At the PBE level, a (001)-oriented surface of rock-salt PbSe [Fm-3m] (18.6-Å-thick slab) shows an ionization energy of 4.52 eV. According to SevenNet-0 (machine-learned potential), monoclinic Ti<sub>2</sub>SiO<sub>6</sub> [C2] has a volume of 18.1 Å³ per atom. According to MACE-MPA-0 (machine-learned potential), a (11-20)-oriented surface of rhombohedral KNdO<sub>2</sub> (potassium neodymium oxide) [R-3m] (3.6-Å-thick slab) has a surface energy of 0.76 J/m². According to PBEsol, a (111)-oriented surface of cubic Na<sub>2</sub>Te (sodium telluride) [Fm-3m] (8.4-Å-thick slab) has an ionization energy of 4.17 eV.